Calculated properties

PBEsol run on Zr2TiCu3 (space group P4/mmm) finished: net moment = 0.03 μB/atom
r2SCAN run on LaCu7O12 (space group Im-3) finished: calculated band gap = 0.00 eV
r2SCAN run on Au7Cu2In2 (space group Immm) finished: lattice constant a = 3.760 Å, lattice constant b = 8.122 Å, lattice constant c = 12.90 Å, density = 14.63 g/cm³, mean distance to the nearest neighbour = 2.743 Å, shortest distance from In to its first shell of neighbours = 2.810 Å
PBEsol run on Y3Cu4Al2 (space group C2/m) finished: volume = 18.6 Å³/atom
SevenNet-0 (machine-learned potential) run on Ga2AlB2As5 (space group R3m), R3m order with 20% unlike pairs finished: volume = 19.2 Å³/atom
LDA run on Sn2CrTe2F2 (space group P-4m2) (remark: not the ground state) finished: net moment = 0.00 μB/atom
r2SCAN run on TaNiGa (space group F-43m) finished: volume = 15.4 Å³/atom
PET-MAD-S 1.6+D3(BJ) (machine-learned potential) run on HgZnSSe (space group R3m), +1.5% biaxial strain in the (0001) plane finished: volume = 24.3 Å³/atom
r2SCAN run on OsNi6Cu (space group P4/mmm) finished: elastic constant C33 = 315.4 GPa, elastic constant C44 = 152.7 GPa, Poisson's ratio (Hill average) = 0.309, longitudinal speed of sound in a polycrystal = 5.773 km/s, transverse speed of sound in a polycrystal = 3.033 km/s, elastic Debye temperature = 454.2 K
evGW0@r²SCAN run on K5AuO2Se (space group P4/mmm) finished: calculated smallest direct gap = 3.177 eV
r2SCAN run on Ba3Hf2Se7 (space group I4/mmm) finished: mean electron mass = 0.24 m_e
r2SCAN run on PbGe3O8 (space group C2/m), +1.6% uniaxial strain along [010] finished: lattice constant a = 8.945 Å, lattice constant b = 6.144 Å, lattice constant c = 4.564 Å, density = 7.326 g/cm³, mean distance to the nearest neighbour = 1.915 Å, shortest distance from Pb to its first shell of neighbours = 2.130 Å